{"compound": "Cu2In2SSe3", "space_group": "C2", "method": "DFT-r2SCAN", "Se–neighbour distance averaged over the 4 closest atoms [Å]": 2.525}
{"compound": "Cu₂CdSnSeSTe₂", "space_group": "Cm", "method": "DFT-r2SCAN", "Se–neighbour distance averaged over the 4 closest atoms [Å]": 2.573, "S–neighbour distance averaged over the 4 closest atoms [Å]": 2.422}
{"compound": "Cu₂Ga₂Se₃S", "space_group": "C2", "method": "DFT-HSE06", "Se–neighbour distance averaged over the 4 closest atoms [Å]": 2.433, "S–neighbour distance averaged over the 4 closest atoms [Å]": 2.312}
{"compound": "Mg4ZnS2TeSe2", "space_group": "Cm", "method": "DFT-r2SCAN", "Se–neighbour distance averaged over the 4 closest atoms [Å]": 2.553, "Te–neighbour distance averaged over the 4 closest atoms [Å]": 2.748}
{"compound": "Be₂Zn₂Se₃S", "space_group": "Cm", "method": "DFT-r2SCAN", "Se–neighbour distance averaged over the 4 closest atoms [Å]": 2.335, "S–neighbour distance averaged over the 4 closest atoms [Å]": 2.264}
{"compound": "Hg₄Se₂STe", "space_group": "Amm2", "method": "DFT-r2SCAN", "Se–neighbour distance averaged over the 4 closest atoms [Å]": 2.691}
{"compound": "Ag4Au2TaNbSe4S4", "space_group": "Pmm2", "method": "DFT-r2SCAN", "Se–neighbour distance averaged over the 4 closest atoms [Å]": 2.591}
{"compound": "CdZn₅STe₄Se", "space_group": "Cm", "method": "DFT-HSE06", "Se–neighbour distance averaged over the 4 closest atoms [Å]": 2.515, "Te–neighbour distance averaged over the 4 closest atoms [Å]": 2.687}